First-principles data

| crystal | case | functional | remark | ¹³C isotropic hyperfine parameter a<sub>iso</sub> [MHz] | dipolar ¹³C hyperfine coupling constant T (A∥ = a<sub>iso</sub> + 2T) [MHz] |
|---|---|---|---|---|---|
| diamond (carbon) | Be-N pair (BeC–NC), charge 0, spin 1/2, about Cs symmetry, nucleus: C with 4 C at 1.53 to 1.55 Å, 4.01 Å from the atom with the most spin, mean of 2 alike | r2SCAN on HSE06 geometries | in a test radical the isotropic part was over 25% off the all-electron value | 7.85 | 3.55 |